* trigonal In2TaTi3 [P-3m1]: r²SCAN basal-plane ρ_e-ph at room temperature 47.03 μΩ-cm, c-axis electron-phonon resistivity at room temperature 56.14 μΩ-cm, electron-phonon coupling strength λ 0.312, electron mean free path at room temperature 3.972 nm
* rhombohedral Fe2KIO6 [R3]: GGA-PBEsol (remark: doubtful: the cell is unstable against strain in DFT) elastic constant C11 143.4 GPa, elastic constant C12 65.12 GPa, elastic constant C13 11.40 GPa, elastic constant C33 74.34 GPa, elastic constant C44 -2.71 GPa
* coloradoite (HgTe): GGA-PBEsol incompressibility 42 GPa; vs experiment: bulk modulus = 43 GPa (zincblende)
* rhombohedral ordered Mg0.5Hg0.5S [R-3m]: SCAN+rVV10 volume per atom 23.6 Å^3/atom